Calculated properties

DFT-PBEsol gives a (11-20) slab of trigonal CsScCdBr6 (P312, no. 149) (14.0 Å film) an average nearest-neighbor distance ⟨d_NN⟩ of 2.703 Å, a slab thickness between the outermost nuclei of 13.77 Å and a shortest nearest-neighbor distance of 2.451 Å.
DFT-PBEsol gives trigonal RuCo3 (P-3m1, no. 164) a volume of 11.3 Å3/atom.
DFT-PBEsol gives the (11-20) surface of AcScTeO6 (P312) (5.4 Å film) a calculated energy band gap of 2.18 eV.
MACE-MPA-0+D3(BJ) (machine-learned potential) predicts that GaAlSeS (P-3m1) (remark: without LO-TO splitting) has a maximum zone-center phonon frequency (no LO-TO splitting) of 406 cm-1.
PET-OMAD-S (machine-learned potential) predicts that tetragonal TaRh2Al (P4/mmm, no. 123) has an isotropic shear modulus μ (Hill approximation) of 102.6 GPa, a Hill-averaged Young's modulus of 265.6 GPa, an elastic constant C11 of 365.6 GPa, an elastic constant C12 of 119.9 GPa, an elastic constant C13 of 159.9 GPa and an elastic constant C33 of 319.7 GPa.
HSE06+D3 predicts that a 2D sheet of rhombohedral Y2CI2 (R-3m, no. 166) (1 layer) has a m_e* of 0.34 mₑ.
DFT-r2SCAN predicts that Sb_Si (site 3 of 3) in monoclinic Ca4Au5Si3 (Cm, no. 8) (1 in 9) has a D(E) averaged from about 0.4 eV below to about 0.4 eV above E_F of 0.306 states/eV per atom.
HISS predicts that the (110) surface of Pt3Cu2 (P4/m) (17.2 Å film) (remark: doubtful: it includes the strain energy of another functional's geometry) has an E_surf of 1.98 J m-2.